## HfVCo₄ [F-43m], Sc substituting for Hf, 1/4 substitution
MACE-MPA-0 (machine-learned potential) results
substitution energy E_sub: 0.16 eV

## SC16 GaAs, Ge substituting for Ga, Ge doping level: 6.25%
PBEsol results
remark: doubtful: the k-mesh, or the interpolation on it, may be too coarse
total spin magnetic moment of the cell: 0.402 Bohr magnetons
maximum spin magnetic moment on a single atom: 0.031 Bohr magnetons

## TaVO₅ [Pnma], Pb substituting for vanadium, 1/4 substitution
BLYP results
total spin magnetic moment of the cell: 1 Bohr magnetons
maximum spin magnetic moment on a single atom: 0.656 Bohr magnetons

## Al₂Si₂O₇ [P2₁/c], neutral Al vacancy, calculated in a cell of 44 atoms
r2SCANh results
calculated largest gap near E_F: 4.381 eV
calculated energy gap between occupied and unoccupied states: 0.204 eV
total spin magnetic moment of the cell: 3 Bohr magnetons
maximum spin magnetic moment on a single atom: 0.684 Bohr magnetons

## Y₆As₂PTe₃ [P-1], neutral Y vacancy (next to 2 As, 1 P and 3 Te), calculated in a cell of 36 atoms
HSE06 results
density of states within about 0.4 eV of the Fermi energy: 0.277 states/eV per atom

## Pt₃Ni₅ [Cmmm], neutral Pt vacancy (next to 10 Ni and 2 Pt), 32-atom host supercell, Pt-rich regime
optPBE-vdW results
remark: doubtful: it includes the strain energy of another functional's geometry
defect formation enthalpy ΔH_f: 1.37 eV

## InGa5AlSb7 [Cm], neutral Sb vacancy (site 4 of 7), 28-atom cell, from the pure elements
r2SCAN results
defect formation enthalpy ΔH_f: 2.59 eV

## Co₂Cu₂Ag₃Al [P4mm]
LDA results
remark: doubtful
spin polarisation near the Fermi level: -37.17 %

## CuPN₂ [I-42d], Pt substituting for P, Pt doping level: 6.25%
PBEsol results
total spin magnetic moment of the cell: 0.999 Bohr magnetons
maximum spin magnetic moment on a single atom: 0.228 Bohr magnetons

## Ba2ZnAl7 [P-4m2], Sr substituting for Ba, 1 in 8
r2SCAN results
density of states within about 0.4 eV of the Fermi energy: 0.277 states/eV per atom

## Pt₅Ni [Pm]
PBEsol+SOC results
density of states within about 0.4 eV of the Fermi energy: 1.567 states/eV per atom
maximum spin magnetic moment on a single atom: 0.673 Bohr magnetons
largest single-atom μ_orb (magnitude): 0.046 Bohr magnetons

## Sn, (110) thin film, approximately 8 Å thick, with Si on the outermost Sn sites
PBEsol results
calculated bandgap energy: 0.00 eV

## NbPd₆Sn [P4/mmm], neutral Nb vacancy, 32-atom simulation cell, with respect to the elemental phases
PBEsol results
defect formation enthalpy ΔH_f: 1.92 eV

## Ti₄V₂Co₅Ir [Cm]
r2SCAN results
density of states within about 0.4 eV of the Fermi energy: 0.610 states/eV per atom
spin polarisation near the Fermi level: 72.17 %
maximum spin magnetic moment on a single atom: 1.487 Bohr magnetons
alloy formation enthalpy from the Immm parent compounds Ti₆Co₅Ir and V₆Co₅Ir: 1.563 meV per atom

## TiTaNi2Si2 [Amm2]
PET-OMat-S (machine-learned potential) results
lowest optical-branch frequency at the BZ center (negative for an imaginary mode): 109.6 cm^-1

## Hg3ZrSe2Cl6 [P21/c], neutral Hg vacancy (site 1 of 2), 24-atom cell
r2SCAN50 results
calculated energy gap between occupied and unoccupied states: 4.846 eV
total spin magnetic moment of the cell: 2 Bohr magnetons
maximum spin magnetic moment on a single atom: 0.669 Bohr magnetons

## HfZrMn₃Ge₄ [Fmm2]
r2SCAN results
density of states within about 0.4 eV of the Fermi energy: 0.350 states/eV per atom
spin polarisation near the Fermi level: 12.54 %
maximum spin magnetic moment on a single atom: 2.566 Bohr magnetons

## Y₈GeP₃Te₄ [R-3m], I substituting for Te (site 1 of 2), 1/8 substitution
LDA results
remark: doubtful: it includes the strain energy of another functional's geometry
substitution energy E_sub: 0.46 eV

## BaHfSe3 [Cmcm]
PBEsol results
formation energy per atom: -1.58 eV per atom

## γ-MoC [P-6m2], Ag substituting for Mo, 1/18 substitution
r2SCAN results
density of states within about 0.4 eV of the Fermi energy: 0.279 states/eV per atom

## Zr₃NiO [Cmcm]
N12 results
density of states within about 0.4 eV of the Fermi energy: 0.684 states/eV per atom

## B2 NpTe, P substituting for Te, 1/16 substitution
r2SCAN results
density of states within about 0.4 eV of the Fermi energy: 0.650 states/eV per atom
spin polarisation near the Fermi level: 64.12 %
total spin magnetic moment of the cell: 76.42 Bohr magnetons
maximum spin magnetic moment on a single atom: 4.328 Bohr magnetons

## In4AlAsSb4 [Imm2], (100) surface, 9.0 Å film
r2SCAN results
electron affinity χ: 3.90 eV

## 1T-PtTe₂
HSE06 results
density of states within about 0.4 eV of the Fermi energy: 0.302 states/eV per atom

## TiCu8 [I4/mmm], (100) surface, 7.7 Å film
HSE06 results
remark: doubtful: it includes the strain energy of another functional's geometry
surface energy σ: 1.47 J/m²

## HfPt₈(100) [I4/mmm], slab thickness = 12.6 Å
HSE06 results
remark: doubtful: it includes the strain energy of another functional's geometry
surface energy σ: 2.26 J/m²

## V₅Mo₃(110) [P4/mmm], slab thickness = 8.5 Å
r2SCAN+rVV10 results
density of states within about 0.2 eV of the Fermi energy: 0.933 states/eV per atom

## HfNb₂Si₂, (100) thin film, ~10 Å thick, indexed on the ordered crystal's axes, outermost Nb replaced by Zr
HSE06 results
calculated bandgap energy: 0.00 eV

## Hf2V3Fe [P63/mmc], (10-10) surface, 4.4 Å film
r2SCAN results
mean distance to the closest neighbouring atom: 2.500 Å
film thickness measured between the outermost atomic centers: 2.831 Å
shortest nearest-neighbor distance: 2.334 Å

## Mg₅P₈ [C2/m], Be substituting for Mg (site 3 of 3), 1/20 substitution
r2SCAN results
substitution energy E_sub: 2.07 eV

## Ta3W3B4 [C2], neutral B vacancy (site 3 of 3), 30-atom cell, from the pure elements
r2SCAN+rVV10 results
remark: doubtful: it includes the strain energy of another functional's geometry
defect formation enthalpy ΔH_f: 2.39 eV

## Co2AsO4Cl [P21/m], Ge substituting for As, 1 in 4
r2SCAN results
lattice constant a: 4.944 Å
b lattice parameter: 6.632 Å
c: 6.768 Å
mean dopant–neighbour distance over the 4 closest atoms: 1.755 Å
ΔV/V (per-atom volumes): -0.346 %